Calculated properties

Task: estimate the DFT-PBEsol result for MnAu6Ag2 (C2/m).
Answer: E$_f$ -0.1 eV atom⁻¹

Q: What does r2SCAN+D3(BJ) give for Pt$_2$Se$_6$Te$_2$TiZr (Cm)?
A: The electronic density of states near the Fermi level (within about 0.4 eV) is 0.319 states/eV per atom and the energy of mixing ΔE$_{mix}$ (reference states: ZrPtSe$_3$Te and TiPtSe$_3$Te, both in space group P3m1) is 2.548 meV atom⁻¹.

Task: estimate the PET-OMat-S (machine-learned potential) result for InNi$_2$Te (Pbcm).
Answer: V/N 18 Å3/atom

Task: estimate the DFT-r2SCAN result for Sn substituting for Ge in CuGePS (R3m) (1 in 13).
Answer: electronic density of states near the Fermi level (within about 0.4 eV) 0.088 states/eV per atom

Q: What does HSEsol give for a Si-on-Al substitution (SiAl) (site 2 of 3) in Al$_6$Mn (Cmcm) (8.33% Si)?
A: The electronic density of states near the Fermi level (within about 0.4 eV) is 0.251 states/eV per atom.

Q: What does DFT-r2SCAN give for a substitutional Sn dopant (SnNi) in hcp nickel (1 in 36)?
A: The a-axis length is 2.464 Å, the c is 4.097 Å, the mean dopant–neighbour distance over the 12 closest atoms is 2.546 Å and the atomic volume change ΔΩ/Ω$_0$ is 2.297 %.

Task: estimate the DFT-PBEsol result for InPSr (P4/nmm).
Answer: electronic density of states near the Fermi level (within about 0.2 eV) 0.266 states/eV per atom

Q: What does DFT-r2SCAN give for CrFeSi$_2$Y (I$\bar{4}$m2)?
A: The magnetic moment per atom is 0.8 μ_B/atom.

Q: What does DFT-PBEsol give for the (100) surface of K2Sn3Te5 (C2/m) (13.6 Å film)?
A: The theoretical E$_{gap}$ is 0.1 eV.

Task: estimate the DFT-r2SCAN result for Ga$_3$Nb$_4$Ta (C2/c).
Answer: electronic density of states near the Fermi level (within about 0.4 eV) 0.602 states/eV per atom

Q: What does DFT-HSE06 give for the PtSi$_2$Ti (100) surface (Pmn2$_1$) (8.0 Å film)?
A: The theoretical E$_{gap}$ is 0.0 eV.

Q: What does DFT (LDA) give for neutral antisite Sb on the Zr sublattice (SbZr) (14-fold site) in IrSb$_2$Zr$_6$ (P31m) (27-atom cell, from the pure elements) (remark: doubtful: it includes the strain energy of another functional's geometry)?
A: The formation energy is 0.6 eV.